First-principles data

| Formula | Symmetry | Case | Theory | Remark | Work function Φ [eV] | measured |
|---|---|---|---|---|---|---|
| Zr₃Pt₃ZnAl₂ | - | (010)-oriented slab, ~12 Å thick ({10-10} of the parent hexagonal lattice) | hybrid DFT (HSE06) | - | 4.00 | - |
| VMo₁₁ | - | (001)-oriented slab, ≈13-Å-thick layer, film plane {110} in the underlying cubic frame | optB88-vdW | - | 4.99 | - |
| Ti6Al2C | Fm-3m | (111) surface, 9.4 Å film | DFT (PBEsol) | - | 4.35 | - |
| AgCu2Al2 | P4/mbm | (101) surface, 10.3 Å film | HISS | - | 4.64 | - |
| Pt₂GeSn | Pmmn, No. 59 | (100) face, 7.9-Å-thick slab | r2SCAN+SOC | - | 4.76 | - |
| Ta₂Nb₂C₃ | - | (112̄0)-oriented slab, film thickness ~8 Å, plane indexed on the ordered lattice, Ti replacing the outermost Ta atoms | DFT (PBEsol) | - | 3.48 | - |
| MoReS₃Te | Pm, No. 6 | nanosheet, 2-layer-thick film | DFT (r2SCAN) | doubtful | 3.87 | - |
| FeCo₃Pd₃ | Imm2, No. 44 | (100) face, 4.0-Å-thick slab | DFT-LDA | - | 4.51 | - |
| Au | Im-3m | (311) surface, 12.2 Å film | DFT-LDA | - | 5.64 | Au (Fm-3m): work function 5.31 eV (photoelectric) |
| MgAgBi | F4̄3m, No. 216 | (110) face, 11.7-Å-thick slab | DFT (PBEsol) | - | 4.12 | - |
| Mg2InN | R-3m | (11-20) surface, 6.4 Å film | DFT (PBEsol) | - | 3.66 | - |
| Mg₂ZrRh | P4mm, No. 99 | (110) face, 9.2-Å-thick slab | rMS-RPBEl | - | 3.72 | - |
| BaAg₂BSe₄ | I4̄2m, No. 121 | (100) face, 13.6-Å-thick slab | hybrid DFT (HSE06) | - | 5.45 | - |
| CaAu₂In | P6₃/mmc, No. 194 | (101̄0) face, 4.1-Å-thick slab | DFT (r2SCAN) | doubtful | 3.58 | - |
| Fr₂Ni₃Te₄ | Fmmm, No. 69 | (110) face, 11.4-Å-thick slab | DFT (r2SCAN) | - | 3.17 | - |
| Zr₂PdAl | - | (110)-oriented slab, ~11 Å thick, outermost Al replaced by In | DFT (PBEsol) | - | 4.02 | - |
| ZrInAl2 | I-4m2 | (100) surface, 8.0 Å film | DFT (r2SCAN) | - | 4.23 | - |
| NbPdTe₂ | P2₁/c, No. 14 | nanosheet, 1-layer-thick film | r2SCAN+D3(BJ) | - | 4.61 | - |
| YRh₂Bi₂ | Pmmn, No. 59 | (010) face, 9.5-Å-thick slab | TM | - | 3.63 | - |
| Y₅CuGa₄ | P4/mmm, No. 123 | (101) face, 13.7-Å-thick slab | DFT (r2SCAN) | - | 3.60 | - |
| VMn₃Te₈ | - | nanosheet | hybrid DFT (HSE06) | - | 5.21 | - |
| Mg₃Ir₂Ag | P4/mmm, No. 123 | (110) face, 11.2-Å-thick slab | DFT (r2SCAN) | - | 4.40 | - |
| GaAl₂C | P6₃/mmc, No. 194 | (101̄0) face, 5.3-Å-thick slab | DFT (r2SCAN) | doubtful | 4.08 | - |
| Zr3RhGa5 | P-62m | (10-10) surface, 5.7 Å film | hybrid DFT (HSE06) | - | 3.89 | - |